Computed values

[r2SCAN+rVV10] ilmenite-type manganese metastannate, Cr substituting for Sn (Cr_Sn), 1 in 8: total magnetization of the cell = 2 μB, largest single-site spin moment (m_max) = 4.142 μB
[r2SCAN meta-GGA] Al2GaScO6 in #146, neutral Al vacancy (V_Al) (site 1 of 2), 40-atom cell: total magnetization of the cell = 3 μB, largest single-site spin moment (m_max) = 0.507 μB
[r2SCAN+D4] α-lithium aluminate in #166, neutral Al vacancy (V_Al), 28-atom cell: total magnetization of the cell = 3 μB, largest single-site spin moment (m_max) = 0.369 μB
[DFT-LDA] theta-alumina in #12, Hg substituting for Al (Hg_Al) (6-fold site), 1 in 12: total magnetization of the cell = 1 μB, largest single-site spin moment (m_max) = 0.185 μB
[DFT-LDA] Mg2TiGeO6 in R3, neutral Ti interstitial, 40-atom cell: total magnetization of the cell = 2 μB, largest single-site spin moment (m_max) = 0.460 μB
[r2SCAN meta-GGA] CdSrNa2Sb2 in #26, neutral Sb vacancy (V_Sb) (next to 2 Cd, 6 Na and 1 Sr), 24-atom cell (remark: doubtful): total magnetization of the cell = 0.333 μB, largest single-site spin moment (m_max) = 0.029 μB
[DFT (PBEsol)] ordered LuTa0.5Nb0.5O4 in #3, P substituting for O (P_O) (site 2 of 4), 1 in 16: total magnetization of the cell = 1 μB, largest single-site spin moment (m_max) = 0.709 μB
[mBJ] ordered Si0.5Ge0.5 in #1, neutral Si vacancy (V_Si) (site 4 of 4), 32-atom cell (remark: doubtful): total magnetization of the cell = 0.277 μB, largest single-site spin moment (m_max) = 0.076 μB
[LAK] Ruddlesden–Popper Ti2Sr3O7 in #139, Y substituting for Sr (Y_Sr) (12-fold site), 1 in 6 (remark: doubtful: the moment doesn't fit the electron count, so bands are partly filled on this k-mesh): total magnetization of the cell = 0.750 μB, largest single-site spin moment (m_max) = 0.182 μB
[DFT (PBEsol)] ordered LiTa0.5Nb0.5O3 in #146, Mo substituting for Nb (Mo_Nb), 1 in 4: total magnetization of the cell = 0.998 μB
[DFT (PBE)] B20 cobalt monogermanide, Ru substituting for Co (Ru_Co), 1 in 16 (remark: doubtful): total magnetization of the cell = 0.167 μB, largest single-site spin moment (m_max) = 0.029 μB
[DFT (PBE)] Ruddlesden–Popper Nb2SrLi2O7 in #63, neutral Nb vacancy (V_Nb), 24-atom cell (remark: doubtful): total magnetization of the cell = 5 μB
[r2SCAN+D3(BJ)-ATM] Hf3Zr3N4O6 in Cm, V substituting for Hf (site 3 of 3), 16.7% V: total magnetization of the cell = 1 μB, largest single-site spin moment (m_max) = 0.843 μB
[mBJ] wurtzite MgO in P63mc, Fe substituting for Mg, 1 in 18: total magnetization of the cell = 4 μB, largest single-site spin moment (m_max) = 3.639 μB
[DFT (PBEsol)] AuRbSe in #63, neutral Au antisite on the Se site (Au_Se), under +1.6% of biaxial strain in the (100) plane, 24-atom cell (remark: doubtful): total magnetization of the cell = 0.999 μB
[DFT (PBE)] MnTi2Ca2O8 in #12, neutral interstitial F (F_i), 26-atom cell: total magnetization of the cell = 5 μB, largest single-site spin moment (m_max) = 2.590 μB